an isolated pair of neutral Ar and As atoms, lowest electronic state found, positive if the As end is positive / scalar-relativistic r2SCAN / electric dipole moment μ(r = 1.1 Å) -3.67 D / electric dipole moment μ(r = 1.2 Å) -3.83 D / electric dipole moment μ(r = 1.3 Å) -3.92 D / electric dipole moment μ(r = 1.4 Å) -3.94 D / electric dipole moment μ(r = 1.5 Å) -3.89 D / electric dipole moment μ(r = 1.6 Å) -3.79 D
gaseous GaH2Me, name: dihydrido(methyl)gallium / PBE0-D3(BJ)//ωB97X-D3(BJ) (remark: not checked against measurements) / ionization energy (adiabatic) 9.23 eV / adiabatic electron affinity EA_ad 0.14 eV / vertical electron detachment energy of the anion 0.77 eV